Computed values

formula, space group, system, functional, remark, result
"OH-terminated amorphous InGaZnO4 (restructured, HF uptake of 6.9 molecules nm⁻²)", -, "removal of one surface atom as GaF3(g), 1.16 nm² surface cell", RPBE//r2SCAN+rVV10, "not checked against measurements; a rebuilt layer, which a real surface needn't reach; an upper bound; one patch of a glass that a learned potential made", "ΔE_removal at the most favorable site found, with any ligands drawn from the surface 2.26 eV"
SiH3OC(CF3)(CHC(CF3)(O)) adsorbate on Rh(211), -, -, detailed balance with unit sticking on rev-vdW-DF2, "this method missed its lab check on binding energies; some starts fell apart, so it may be short-lived", log10(k_des/s⁻¹) at 200 °C -6.2; log10(k_des/s⁻¹) at 300 °C -1.8; log10(k_des/s⁻¹) at 400 °C 1.2
gaseous ReO3Br, -, name: bromotrioxorhenium, B2GP-PLYP-D3(BJ)//ωB97X-D3(BJ), not checked against measurements; spin-contaminated, vertical ionisation energy (VIE) 12.15 eV
Ta adatom on free-standing O-doped 1H-WSe2 monolayer (one upper-face Se replaced by O), -, at the preferred binding site, r2SCAN+rVV10, a lower state that displaces an atom of the sheet isn't counted, minimum Ta–Se separation 2.51 Å
cubic IrAl, Pm-3m, "freestanding 1.48 nm thick membrane with (110) surface orientation, made, thickness 7 ML, temperature 300 K, current direction [1-10]", r2SCAN, not checked against measurements, ballistic conductance normalised to width 6.58 G₀/nm; ballistic conductance per unit cross-sectional area 0.344 ×10¹⁵ S/m²; Sharvin conductance per unit area relative to the bulk value 1.12; conductivity normalised by its bulk value at the same constant τ 1.08
Σ53 (6-41)[11-2] symmetric tilt grain boundary in diamond-cubic Si, -, -, r2SCAN, may depend on the cell's size, minimum Si-Si distance 2.30 Å
TiHBr3* + H* → TiBr3* + H2* on Al-terminated Al3Ti(110), -, -, harmonic transition-state theory on RPBE//rev-vdW-DF2, "the saddle is only one stage's, and another may be higher; DFT didn't follow the whole path", log10 of the forward rate constant in site⁻¹ s⁻¹ at 200 °C and unit coverages 5.2; log10 of the forward rate constant in site⁻¹ s⁻¹ at 300 °C and unit coverages 6.7; log10 of the forward rate constant in site⁻¹ s⁻¹ at 400 °C and unit coverages 7.7
PdCl2 (bulk), Pnnm, etch reaction PdCl2(s) + 2 CO(g) → PdCl2(CO)2(g), RPBE//r2SCAN+rVV10, only r2SCAN+rVV10 has a lab check's verdict, energy change of the overall reaction per etched atom -1.16 eV
amorphous In-Ga-Zn oxide (In:Ga:Zn = 3:1:2), -, "O atom (bonded to 4 In; 3.58 Å from the defect) at interstitial H (charge -1; as a hydroxyl; nearest metals Zn at 2.3 Å, Zn at 2.5 Å, In at 2.6 Å, In at 2.6 Å and In at 2.9 Å)", r2SCAN, "such values missed their lab check; a learned potential made the glass; it may ionize in a larger cell; metals trap two of the electrons, and in HSE06 such forms are almost never as stable as charge +1", ¹⁷O quadrupolar coupling constant C_Q 2.83 MHz; quadrupole asymmetry parameter η 0.09
ZrO2, P42/nmc, Ba on Zr's site, HSE06, -, nearest-neighbor Ba-O distance (charge state 0) 2.45 Å; off-centre displacement of the Ba atom at charge 0 0.24 Å; nearest-neighbor Ba-O distance (charge state -2) 2.46 Å; off-centre displacement of the Ba atom at charge -2 0.01 Å
pair of neutral S and Cs atoms in vacuum, -, "lowest-energy state found, μ > 0 for Cs(δ+) polarity", scalar-relativistic r2SCAN, -, dipole moment at a separation of 0.6 Å 1.70 D; dipole moment at a separation of 0.7 Å 1.97 D; dipole moment at a separation of 0.8 Å 3.17 D; dipole moment at a separation of 0.9 Å 2.48 D; dipole moment at a separation of 1 Å 1.31 D; dipole moment at a separation of 1.1 Å 1.01 D
gas-phase dissociation ZnCl2(NCMe) → ZnCl2 + MeCN, -, NCMe: acetonitrile, ωB97M-V//ωB97X-D3(BJ), not checked against measurements, D_0 0.61 eV
alpha-quartz SiO2, P3221, "vacancy of Si next to interstitial Li, charge -2, spin 1/2, about C1 symmetry, nucleus: O with 2 Si at 1.61 to 1.64 Å, 2.62 Å from the atom with the most spin", HSE06, "HSE06, which gave the structure, may spread the hole too far", p-orbital spin population in the atom's PAW sphere 0.011 electrons
Mg_Al–Hf_Al defect pair at the (10-10) 180° domain wall in wurtzite AlN, -, "m-plane IDB*, defect in the 0 charge state at (0.333, 0.667, 0) + (-0.667, -0.333, 0), nonpolar parent setting, areal density 1/(93 Å²)", r2SCAN+rVV10, not checked against measurements, "E_bind (defect–wall, positive when attractive) 0.064 eV; unsigned energy difference of the defect between the two domains 0.000 eV"
electron-induced loss of a singly charged hydrogen cation from gas-phase InH3(CO) leaving neutral InH2(CO) and 2 free electrons, -, -, ωB97M-V//ωB97X-D3(BJ), not checked against measurements, "E_th (thermochemical, 0 K) 16.56 eV"
the second intermediate in the aqueous cleavage of the W-O bond of WO2(OH)-OWO2OH (a cluster model of WO3) by HO2⁻ (keeping its O-O bond), -, "3 further explicit waters, etchant at 1 mol/L, a path on which the metal first binds the new group; at this point: with the bond whole and a new group other than water on the metal", ωB97M-V/SMD//B3LYP-D4, -, W-O Wiberg bond order (bond to the leaving group) 0.62; charge of the central W in Knizia's intrinsic atomic orbital scheme 2.09 e; IAO charge on the leaving O -0.87 e
amorphous Ga-Zn oxide (Ga:Zn = 2:1), -, "Ga atom (with a share of the trapped electrons; neighbours O at 1.89, 1.98 and 2.07 Å; nearest metal Ga at 2.64 Å; 1.42 Å from the defect) at an O vacancy (charge 0; the missing O was bonded to 3 Ga; nearest metals Ga at 1.4 Å, Ga at 1.6 Å, Ga at 2.3 Å, Zn at 3.2 Å and Ga at 3.3 Å)", HSE06 on r2SCAN geometries, "such values missed their lab check; a learned potential made the glass; the sign means little, as η is near 1", nuclear quadrupole coupling constant C_Q of ⁷¹Ga -30.9 MHz; quadrupole asymmetry parameter η 0.99
β-Si3N4, -, "complex of a C dopant on a Si site and a B dopant on a Si site, charge 0, spin 1/2, about C1 symmetry, nucleus: Si with 4 N at 1.72 to 1.73 Å, 1.72 Å from the atom with the most spin, the higher in isotropic coupling's size of 2 such", PBEsol on HSE06 geometries, the isotropic part lacks core polarization, ²⁹Si isotropic hf coupling (A_xx + A_yy + A_zz)/3 25.4 MHz; anisotropic ²⁹Si hyperfine constant b (A∥ = a + 2b) 0.70 MHz
polar orthorhombic (Pca21) HfO2 with Sc on 12.5% of the cation sites and F on 6.25% of the anion sites, -, "stress-free, one quasi-random Hf28Sc4O60F4 cell, uniform polarization reversal through the tetragonal structure", LDA, the same calculation in r2SCAN+rVV10 missed its lab check; the tetragonal structure is distorted; real films switch at far lower fields, "E_c (intrinsic, max. path slope, forward) 21.6 MV/cm; intrinsic switching field from the maximum slope of the energy path, backward 19.3 MV/cm"
gaseous HfCl(NH3)⁻, -, "triplet, anion of: amminechlorohafnium", ωB97M-V//ωB97X-D3(BJ), "the singlet is spin-contaminated, so the true gap is probably about twice this; a ground state's spin is unsure; more diffuse functions might bind the anion more", E_el(S = 0) − E_el(S = 1) 0.02 eV
LaF3(0001), -, "ligand transfer F* + SiCl(CH3)3 → Cl* + SiF(CH3)3, which hands Cl to a top La atom (originally bonded to 9 F), 1.33 nm² surface cell", HSE06-D3(BJ)//r2SCAN+rVV10, not checked against measurements; includes a rearrangement after desorption, product desorption energy -0.20 eV
reaction Ru(cymene)(chd)(g) + 16 (CH3)2NNH2(g) → Ru(s) + 16 CH3NCH2(g) + 16 HCN(g) + 27 H2(g), -, "chd: 1,3-cyclohexadiene, cymene: p-cymene", ωB97M-V with measured sublimation enthalpies, this method missed its lab check, enthalpy change of the reaction at 298 K 22.98 eV
interstitial H in amorphous In-Ga-Zn oxide (In:Ga:Zn = 3:2:1), -, mean over samples, HISS + transition-state theory with r2SCAN prefactors, "a learned potential made the glass; the activation energy is too high, to judge by measurements", "common logarithm of the defect's diffusion coefficient in cm² s⁻¹, charge state +1, 100 °C -18.9; common logarithm of the defect's diffusion coefficient in cm² s⁻¹, charge state +1, 200 °C -15.2; common logarithm of the defect's diffusion coefficient in cm² s⁻¹, charge state +1, 300 °C -12.7; common logarithm of the defect's diffusion coefficient in cm² s⁻¹, charge state +1, 400 °C -11.0"
excess Cu atom in non-crystalline Ge2As3Se5, -, "+2 charge state, Fermi level at the middle of the gap, averaged over supercells using the most stable site in each", HSE06 on r2SCAN geometries, not checked against measurements; a learned potential made the glass; the guest binds to a flaw of the glass in some cells; charge or spin leaves the guest in some cells, solution energy relative to an isolated Cu atom -2.15 eV
wurtzite AlN, P63mc, "Sb on N's site, in its lowest form at each charge", DD-r2SCAN, not checked against measurements, "charge-state transition level (2+/+) referenced to the VBM 1.86 eV; shift per unit pressure of the (+2/+1) defect level measured from the valence band edge, E_T − E_V 7 meV/GPa; pressure dependence of the (+2/+1) level depth below E_C, d(E_C − E_T)/dP 37 meV/GPa"
NiSi, Pnma, "P migration by the interstitial mechanism, at rest P takes a site of Ni and pushes that atom out, at the highest saddle for diffusion in three dimensions, P next to 4 Si and 5 Ni, host Si displaced off the lattice sites", r2SCAN, -, nearest P–Si separation 2.15 Å; nearest P–Ni separation 2.16 Å; off-center displacement of P from the vacancy at the nearest ideal Si site 1.48 Å
excess In atom in non-crystalline Al2O3, -, "lowest-energy site per supercell, averaged over supercells", r2SCAN+rVV10 on r2SCAN geometries, not checked against measurements; a learned potential made the glass, charge-state transition level (3+/+) referenced to the VBM 1.75 eV; charge-state transition level (+/0) referenced to the VBM 3.63 eV
rutile SnO2, P4_2/mnm, "Mg dopant on a Sn site, charge +1, spin 3/2, about Cs symmetry, nucleus: Sn with 6 O at 2.02 to 2.08 Å, 3.61 Å from the atom with the most spin, mean of 2 alike", DD-PBE0 on HSE06 geometries, "a lower, rearranged state exists; the ground state is unsure; the isotropic part lacks core polarization", a_iso(¹¹⁹Sn) 7.26 MHz; anisotropic ¹¹⁹Sn hyperfine coupling constant b (A∥ = a + 2b) -0.44 MHz
OH-terminated amorphous HfO2 (6.7 OH nm⁻²), -, "reaction O-H* + Hf(NMe2)4 → O-Hf(NMe2)3* + HNMe2 (Hf(NMe2)4 = tetrakis(dimethylamido)hafnium) at a full inhibitor layer of 2,2,6,6-tetramethyl-3,5-heptanedione (enol) (bound by Hthd + OH* → C11H19O2* + H2O; 1.7 per nm²), 1.19 nm² supercell", optB88-vdW//r2SCAN+rVV10, "not checked against measurements; a surface atom is drawn up, over an unknown barrier; an unconfirmed saddle; one patch of a glass that a learned potential made", "transition-state energy relative to the separated reactants 0.95 eV; activation barrier from the adsorbed state 1.87 eV; shift of the transition-state energy by the inhibitor, inhibited less uninhibited surface, each at its best site 2.96 eV"
"native oxide of tungsten, modeled as amorphous WO3 with 4.1 OH per nm²", -, "reaction Hf(OiPr)4 → Hf(OiPr)3* + OiPr* (Hf(OiPr)4 = tetraisopropoxohafnium), supercell area 1.46 nm², p_gas = 10 Pa", transition-state theory on ωB97M-V//r2SCAN+rVV10, r2SCAN+rVV10 missed its lab check on sticking probabilities; one patch of a glass that a learned potential made; with estimated vibrations, "log10 of the first-order rate constant for reaction of the adsorbed species, in s⁻¹, at 250 °C 2.5"
ion-pair dissociation of gaseous Zr(NH2) into Zr⁺ and NH2⁻ by electron impact, -, -, PBE0-D3(BJ)//ωB97X-D3(BJ), not checked against measurements; a ground state's spin is unsure; an atom's spin-orbit lowering may be too small, "E_th (thermochemical, 0 K) 9.79 eV"
C, Fd-3m, "interstitial Zn, neutral", r2SCAN, -, Zn–C distance (5th nearest C atom) 1.92 Å; bond-stretching force constant k between Zn and its 5th closest C atom 10.6 eV/Å²